Q: What does r²SCAN give for ZrTi₂Ni₂Pd₂As₄ (space group Pm, #6)?
A: The plasma frequency is 1.01 eV, the rms Fermi velocity is 2.20 ×10⁵ m/s, the resistivity times mean free path is 111 ×10⁻¹⁶ Ω m², the lowest plasma frequency is 0.81 eV, the highest plasma frequency is 1.10 eV and the resistivity times mean free path along best axis is 90.5 ×10⁻¹⁶ Ω m².

Q: What does r²SCAN give for Ta₄GeC₂Sb (space group P6̄m2, #187)?
A: The plasma frequency is 4.62 eV, the rms Fermi velocity is 5.40 ×10⁵ m/s, the resistivity times mean free path is 14.2 ×10⁻¹⁶ Ω m², the lowest plasma frequency is 4.23 eV, the highest plasma frequency is 5.31 eV and the resistivity times mean free path along best axis is 10.7 ×10⁻¹⁶ Ω m².